Calculated properties

At the scalar-relativistic r2SCAN level, the isolated neutral K–Se diatomic system (lowest electronic state found, spin-unrestricted) shows an expectation value of S² (1.1 Å apart) of 0.75, an expectation value of S² (1.2 Å apart) of 0.75, an expectation value of S² (1.3 Å apart) of 0.75, an expectation value of S² (1.4 Å apart) of 0.75, an expectation value of S² (1.5 Å apart) of 0.75 and an expectation value of S² (1.6 Å apart) of 0.75.
According to scalar-relativistic r2SCAN, the isolated neutral Se–Re diatomic system (lowest electronic state found, spin-unrestricted) has an expectation value of S² (1.4 Å apart) of 0.76, an expectation value of S² (1.5 Å apart) of 0.76, an expectation value of S² (1.6 Å apart) of 0.76, an expectation value of S² (1.8 Å apart) of 3.78, an expectation value of S² (2 Å apart) of 8.77 and an expectation value of S² (2.2 Å apart) of 8.79.
At the scalar-relativistic r2SCAN level, the isolated neutral P–Lu diatomic system (lowest electronic state found, spin-unrestricted) shows an expectation value of S² (1.2 Å apart) of 2.01, an expectation value of S² (1.3 Å apart) of 0.00, an expectation value of S² (1.4 Å apart) of 0.33, an expectation value of S² (1.5 Å apart) of 0.66, an expectation value of S² (1.6 Å apart) of 0.60 and an expectation value of S² (1.8 Å apart) of 0.07.
At the scalar-relativistic r2SCAN level, the isolated neutral He–Re diatomic system (lowest electronic state found, spin-unrestricted) shows an expectation value of S² (0.8 Å apart) of 0.76, an expectation value of S² (0.9 Å apart) of 0.76, an expectation value of S² (1 Å apart) of 3.75, an expectation value of S² (1.1 Å apart) of 3.75, an expectation value of S² (1.2 Å apart) of 3.79 and an expectation value of S² (1.3 Å apart) of 3.81.
At the scalar-relativistic r2SCAN level, the isolated neutral He–Fe diatomic system (lowest electronic state found, spin-unrestricted) shows an expectation value of S² (1.2 Å apart) of 2.51, an expectation value of S² (1.3 Å apart) of 6.02, an expectation value of S² (1.4 Å apart) of 6.02, an expectation value of S² (1.5 Å apart) of 6.02, an expectation value of S² (1.6 Å apart) of 6.02 and an expectation value of S² (1.8 Å apart) of 6.02.
At the scalar-relativistic r2SCAN level, an isolated pair of neutral Cr and Rh atoms (lowest electronic state found, spin-unrestricted) shows an expectation value of S² (0.25 Å apart) of 0.75, an expectation value of S² (0.3 Å apart) of 0.76, an expectation value of S² (0.35 Å apart) of 0.76, an expectation value of S² (0.4 Å apart) of 0.76, an expectation value of S² (0.45 Å apart) of 0.75 and an expectation value of S² (0.5 Å apart) of 0.75.
According to scalar-relativistic r2SCAN, the isolated neutral W–Pt diatomic system (lowest electronic state found, spin-unrestricted) has an expectation value of S² (0.45 Å apart) of 2.01, an expectation value of S² (0.5 Å apart) of 2.00, an expectation value of S² (0.6 Å apart) of 2.01, an expectation value of S² (0.7 Å apart) of 6.01, an expectation value of S² (0.8 Å apart) of 6.01 and an expectation value of S² (0.9 Å apart) of 6.01.
According to scalar-relativistic r2SCAN, the isolated neutral Ar–Hf diatomic system (lowest electronic state found, spin-unrestricted) has an expectation value of S² (0.3 Å apart) of 2.01, an expectation value of S² (0.35 Å apart) of 2.01, an expectation value of S² (0.4 Å apart) of 2.01, an expectation value of S² (0.45 Å apart) of 0.00, an expectation value of S² (0.5 Å apart) of 0.00 and an expectation value of S² (0.6 Å apart) of 0.00.
According to scalar-relativistic r2SCAN, the isolated neutral Cr–Kr diatomic system (lowest electronic state found, spin-unrestricted) has an expectation value of S² (0.6 Å apart) of 2.02, an expectation value of S² (0.7 Å apart) of 2.01, an expectation value of S² (0.8 Å apart) of 0.00, an expectation value of S² (0.9 Å apart) of 2.01, an expectation value of S² (1 Å apart) of 2.05 and an expectation value of S² (1.1 Å apart) of 6.02.
According to scalar-relativistic r2SCAN, the isolated neutral B–Cs diatomic system (lowest electronic state found, spin-unrestricted) has an expectation value of S² (1.2 Å apart) of 2.03, an expectation value of S² (1.3 Å apart) of 2.03, an expectation value of S² (1.4 Å apart) of 2.03, an expectation value of S² (1.5 Å apart) of 2.03, an expectation value of S² (1.6 Å apart) of 2.03 and an expectation value of S² (1.8 Å apart) of 2.03.
According to scalar-relativistic r2SCAN, the isolated neutral La–W diatomic system (lowest electronic state found, spin-unrestricted) has an expectation value of S² (0.9 Å apart) of 0.75, an expectation value of S² (1 Å apart) of 0.75, an expectation value of S² (1.1 Å apart) of 0.75, an expectation value of S² (1.2 Å apart) of 0.75, an expectation value of S² (1.3 Å apart) of 0.76 and an expectation value of S² (1.4 Å apart) of 0.75.
At the scalar-relativistic r2SCAN level, an isolated pair of neutral Li and W atoms (lowest electronic state found, spin-unrestricted) shows an expectation value of S² (0.9 Å apart) of 0.76, an expectation value of S² (1 Å apart) of 0.76, an expectation value of S² (1.1 Å apart) of 0.76, an expectation value of S² (1.2 Å apart) of 0.77, an expectation value of S² (1.3 Å apart) of 0.79 and an expectation value of S² (1.4 Å apart) of 0.82.
According to scalar-relativistic r2SCAN, an isolated pair of neutral Zr and Cd atoms (lowest electronic state found, spin-unrestricted) has an expectation value of S² (0.7 Å apart) of 6.02, an expectation value of S² (0.8 Å apart) of 6.03, an expectation value of S² (0.9 Å apart) of 6.03, an expectation value of S² (1 Å apart) of 6.03, an expectation value of S² (1.1 Å apart) of 6.03 and an expectation value of S² (1.2 Å apart) of 6.03.
At the scalar-relativistic r2SCAN level, the isolated neutral B–Y diatomic system (lowest electronic state found, spin-unrestricted) shows an expectation value of S² (0.4 Å apart) of 0.00, an expectation value of S² (0.45 Å apart) of 0.00, an expectation value of S² (0.5 Å apart) of 0.00, an expectation value of S² (0.6 Å apart) of 0.00, an expectation value of S² (0.7 Å apart) of 0.00 and an expectation value of S² (0.8 Å apart) of 0.00.
According to scalar-relativistic r2SCAN, the isolated neutral Ta–Au diatomic system (lowest electronic state found, spin-unrestricted) has an expectation value of S² (0.45 Å apart) of 2.03, an expectation value of S² (0.5 Å apart) of 2.00, an expectation value of S² (0.6 Å apart) of 2.01, an expectation value of S² (0.7 Å apart) of 2.01, an expectation value of S² (0.8 Å apart) of 6.01 and an expectation value of S² (0.9 Å apart) of 6.01.
At the scalar-relativistic r2SCAN level, an isolated pair of neutral Co and Rh atoms (lowest electronic state found, spin-unrestricted) shows an expectation value of S² (0.3 Å apart) of 2.00, an expectation value of S² (0.35 Å apart) of 2.01, an expectation value of S² (0.4 Å apart) of 2.01, an expectation value of S² (0.45 Å apart) of 2.01, an expectation value of S² (0.5 Å apart) of 2.01 and an expectation value of S² (0.6 Å apart) of 2.05.
At the scalar-relativistic r2SCAN level, an isolated pair of neutral Cl and Cd atoms (lowest electronic state found, spin-unrestricted) shows an expectation value of S² (1.3 Å apart) of 0.75, an expectation value of S² (1.4 Å apart) of 0.75, an expectation value of S² (1.5 Å apart) of 0.75, an expectation value of S² (1.6 Å apart) of 0.75, an expectation value of S² (1.8 Å apart) of 0.75 and an expectation value of S² (2 Å apart) of 0.75.
At the scalar-relativistic r2SCAN level, the isolated neutral Ca–Zr diatomic system (lowest electronic state found, spin-unrestricted) shows an expectation value of S² (1.2 Å apart) of 6.01, an expectation value of S² (1.3 Å apart) of 6.01, an expectation value of S² (1.4 Å apart) of 6.01, an expectation value of S² (1.5 Å apart) of 6.02, an expectation value of S² (1.6 Å apart) of 6.02 and an expectation value of S² (1.8 Å apart) of 6.06.
At the scalar-relativistic r2SCAN level, the isolated neutral He–V diatomic system (lowest electronic state found, spin-unrestricted) shows an expectation value of S² (1.2 Å apart) of 8.75, an expectation value of S² (1.3 Å apart) of 8.75, an expectation value of S² (1.4 Å apart) of 8.75, an expectation value of S² (1.5 Å apart) of 8.75, an expectation value of S² (1.6 Å apart) of 8.75 and an expectation value of S² (1.8 Å apart) of 8.75.
At the scalar-relativistic r2SCAN level, the isolated neutral Ca–Se diatomic system (lowest electronic state found, spin-unrestricted) shows an expectation value of S² (0.6 Å apart) of 2.01, an expectation value of S² (0.7 Å apart) of 2.01, an expectation value of S² (0.8 Å apart) of 2.01, an expectation value of S² (0.9 Å apart) of 2.00, an expectation value of S² (1 Å apart) of 2.00 and an expectation value of S² (1.1 Å apart) of 2.00.
According to scalar-relativistic r2SCAN, the isolated neutral S–Ca diatomic system (lowest electronic state found, spin-unrestricted) has an expectation value of S² (0.45 Å apart) of 2.00, an expectation value of S² (0.5 Å apart) of 2.01, an expectation value of S² (0.6 Å apart) of 2.01, an expectation value of S² (0.7 Å apart) of 6.01, an expectation value of S² (0.8 Å apart) of 2.37 and an expectation value of S² (0.9 Å apart) of 2.01.
According to scalar-relativistic r2SCAN, the isolated neutral N–Ru diatomic system (lowest electronic state found, spin-unrestricted) has an expectation value of S² (0.45 Å apart) of 0.77, an expectation value of S² (0.5 Å apart) of 0.77, an expectation value of S² (0.6 Å apart) of 0.75, an expectation value of S² (0.7 Å apart) of 0.75, an expectation value of S² (0.8 Å apart) of 0.75 and an expectation value of S² (0.9 Å apart) of 0.75.
At the scalar-relativistic r2SCAN level, the isolated neutral Sr–Sn diatomic system (lowest electronic state found, spin-unrestricted) shows an expectation value of S² (2.2 Å apart) of 2.01, an expectation value of S² (2.4 Å apart) of 2.01, an expectation value of S² (2.6 Å apart) of 2.47 and an expectation value of S² (2.8 Å apart) of 2.48.
According to scalar-relativistic r2SCAN, the isolated neutral O–Cl diatomic system (lowest electronic state found, spin-unrestricted) has an expectation value of S² (0.35 Å apart) of 0.75, an expectation value of S² (0.4 Å apart) of 0.75, an expectation value of S² (0.45 Å apart) of 0.75, an expectation value of S² (0.5 Å apart) of 0.75, an expectation value of S² (0.6 Å apart) of 0.76 and an expectation value of S² (0.7 Å apart) of 0.76.
According to scalar-relativistic r2SCAN, the isolated neutral Ar–In diatomic system (lowest electronic state found, spin-unrestricted) has an expectation value of S² (0.25 Å apart) of 0.75, an expectation value of S² (0.3 Å apart) of 0.75, an expectation value of S² (0.35 Å apart) of 0.76, an expectation value of S² (0.4 Å apart) of 0.75, an expectation value of S² (0.45 Å apart) of 3.76 and an expectation value of S² (0.5 Å apart) of 3.76.
At the scalar-relativistic r2SCAN level, the isolated neutral Mg–Sc diatomic system (lowest electronic state found, spin-unrestricted) shows an expectation value of S² (2.8 Å apart) of 3.76.
At the scalar-relativistic r2SCAN level, an isolated pair of neutral Ni and La atoms (lowest electronic state found, spin-unrestricted) shows an expectation value of S² (0.7 Å apart) of 3.75, an expectation value of S² (0.8 Å apart) of 0.78, an expectation value of S² (0.9 Å apart) of 0.81, an expectation value of S² (1 Å apart) of 0.78, an expectation value of S² (1.1 Å apart) of 0.78 and an expectation value of S² (1.2 Å apart) of 0.78.
According to scalar-relativistic r2SCAN, an isolated pair of neutral Kr and Hf atoms (lowest electronic state found, spin-unrestricted) has an expectation value of S² (0.35 Å apart) of 0.00, an expectation value of S² (0.4 Å apart) of 0.00, an expectation value of S² (0.45 Å apart) of 2.01, an expectation value of S² (0.5 Å apart) of 0.07, an expectation value of S² (0.6 Å apart) of 0.00 and an expectation value of S² (0.7 Å apart) of 0.00.
At the scalar-relativistic r2SCAN level, an isolated neutral Ir–Ir atom pair (lowest electronic state found, spin-unrestricted) shows an expectation value of S² (1.6 Å apart) of 0.00, an expectation value of S² (1.8 Å apart) of 2.02, an expectation value of S² (2 Å apart) of 6.04 and an expectation value of S² (2.2 Å apart) of 6.05.
At the scalar-relativistic r2SCAN level, an isolated pair of neutral Be and Ne atoms (lowest electronic state found, spin-unrestricted) shows an expectation value of S² (0.6 Å apart) of 0.00, an expectation value of S² (0.7 Å apart) of 0.00, an expectation value of S² (0.8 Å apart) of 0.00, an expectation value of S² (0.9 Å apart) of 0.00, an expectation value of S² (1 Å apart) of 0.00 and an expectation value of S² (1.1 Å apart) of 0.00.
At the scalar-relativistic r2SCAN level, the isolated neutral Cl–Au diatomic system (lowest electronic state found, spin-unrestricted) shows an expectation value of S² (0.7 Å apart) of 0.06, an expectation value of S² (0.8 Å apart) of 0.00, an expectation value of S² (0.9 Å apart) of 0.00, an expectation value of S² (1 Å apart) of 0.00, an expectation value of S² (1.1 Å apart) of 0.00 and an expectation value of S² (1.2 Å apart) of 0.00.
At the scalar-relativistic r2SCAN level, the isolated neutral Sn–Hg diatomic system (lowest electronic state found, spin-unrestricted) shows an expectation value of S² (0.4 Å apart) of 2.01, an expectation value of S² (0.45 Å apart) of 0.00, an expectation value of S² (0.5 Å apart) of 0.00, an expectation value of S² (0.6 Å apart) of 2.01, an expectation value of S² (0.7 Å apart) of 0.00 and an expectation value of S² (0.8 Å apart) of 0.00.